Computed values

## HO$_2$ on clean Cu(111), non-dissociative adsorption, θ = 1.14 nm⁻²
r²SCAN+rVV10 results
remark: this method missed its lab check; at best metastable, as a reacted form is lower in r2SCAN+rVV10
adsorption energy (negative if bound): -1.93 eV

## N2 adsorbed on Rh(111) precovered with 6.0 N per nm², 1.01 nm² cell
rev-vdW-DF2 results
remark: this method missed its lab check on clean surfaces; the layer has a lower arrangement that the search missed
adsorption energy E$_{ads}$ (negative = bound): -0.58 eV
ΔΔE_ads vs. clean surface (positive = weaker binding): 0.05 eV

## CH$_2$NH adsorbed at the (011) face of PtSi with Si termination (axis convention b < a < c)
optB88-vdW//rev-vdW-DF2 results
remark: the same calculation in rev-vdW-DF2 missed its lab check
adsorption energy E$_{ads}$ (negative = bound): -1.99 eV
formation energy w.r.t. CH$_4$(g) + NH$_3$(g) + H$_2$(g): 0.35 eV

## SbI$_3$ on hydroxylated α-Al$_2$O$_3$(0001) with 15.3 bridging OH per nm², non-dissociative adsorption, θ = 0.73 nm⁻²
RPBE-D3//r²SCAN+rVV10 results
remark: not checked against measurements
adsorption energy (negative if bound): -1.33 eV

## NO adsorbed on a bare RuAl(110) slab, non-dissociative adsorption, θ = 1.00 nm⁻²
vdW-DF2 results
remark: the same calculation in r2SCAN+rVV10 missed its lab check; at best metastable, as a reacted form is lower in r2SCAN+rVV10
adsorption energy (negative if bound): -2.36 eV

## N2O adsorbed on 4H-SiC(0001), with one H on each top Si atom, coverage 1.02 per nm², intact
RPBE-D3//r²SCAN+rVV10 results
remark: not checked against measurements; at best metastable, as a reacted form is lower in r2SCAN+rVV10
adsorption energy (negative if bound): -0.14 eV

## SiBr$_3$I adsorbate on the silicon-terminated (111) face of TiSi$_2$ in the C54 structure
rev-vdW-DF2 results
remark: this method missed its lab check
adsorption energy E$_{ads}$ (negative = bound): -0.54 eV
formation energy relative to HBr(g), SiH$_4$(g), HI(g) and H$_2$(g): -3.45 eV

## ClF3 adsorbed on bare α-quartz SiO2(0001), closed by siloxane bridges, coverage 0.70 per nm², intact
r²SCAN+rVV10 results
remark: not checked against measurements
adsorption energy (negative if bound): -0.35 eV

## adsorbed BCl$_3$ on the hydroxylated ($\bar{1}$11) surface of monoclinic ZrO$_2$, with 4.5 bridging OH groups per nm², non-dissociative adsorption, θ = 0.75 nm⁻²
RPA@PBEsol//r²SCAN+rVV10 results
remark: not checked against measurements; a bond of the surface opens
adsorption energy (negative if bound): -2.38 eV

## BuOH adsorbed on bare RuO2(110), non-dissociative adsorption, θ = 0.85 nm⁻²
rev-vdW-DF2 results
remark: the same calculation in r2SCAN+rVV10 missed its lab check
adsorption energy (negative if bound): -2.01 eV

## CH3CH2I adsorbed on Mo(110)
r²SCAN+rVV10//rev-vdW-DF2 results
remark: the same calculation in rev-vdW-DF2 missed its lab check
adsorption energy E$_{ads}$ (negative = bound): -1.55 eV
formation energy w.r.t. CH$_4$(g) + HI(g) + H$_2$(g): -0.17 eV

## N$_2$H$_4$ adsorbed on Ru(0001)-(2×2)-O with 0.25 ML O in hcp hollows, non-dissociative adsorption, θ = 0.99 nm⁻²
rev-vdW-DF2 results
remark: not checked against measurements
adsorption energy (negative if bound): -1.67 eV

## CH$_3$OH/TiN(100) with mixed N/Ti termination
optB88-vdW//rev-vdW-DF2 results
remark: the same calculation in rev-vdW-DF2 missed its lab check
adsorption energy E$_{ads}$ (negative = bound): -0.79 eV
formation energy w.r.t. CH$_4$(g) + H$_2$O(g) + H$_2$(g): 0.36 eV

## atomic S adsorbed on Si0.5Ge0.5(100)-(2×1), with one H on each dimer atom, coverage of 0.82 nm⁻²
rev-vdW-DF2//r²SCAN+rVV10 results
remark: not checked against measurements; one random arrangement of the alloy; a bond of the surface opens
adsorption energy (negative if bound): -4.26 eV

## GaMe3 adsorbed on Si(111), with one H on each top Si atom, non-dissociative adsorption, θ = 0.87 nm⁻²
CCSD(T)-corrected RPA+rSE//r²SCAN+rVV10 results
remark: not checked against measurements
adsorption energy (negative if bound): -0.35 eV

## trisilylamine adsorbed on hydroxylated rutile SnO2(110), with 4.7 terminal OH and 4.7 bridging OH per nm², non-dissociative adsorption, θ = 0.78 nm⁻²
r²SCAN+rVV10 results
remark: not checked against measurements; depends on the slab's thickness; at best metastable, as a reacted form is lower in r2SCAN+rVV10
adsorption energy (negative if bound): -0.54 eV